rev-vdW-DF2 gives solid Cd(diglyme)(hfac)2 (4 formula units per primitive cell of the P-1 molecular crystal) a mean Cd-O bond length of 2.374 Å, a shortest intermolecular O-H contact of 2.37 Å, a shortest intermolecular F-H contact of 2.36 Å, a shortest intermolecular C-H contact of 2.71 Å and a shortest intermolecular Cd-C contact of 3.97 Å.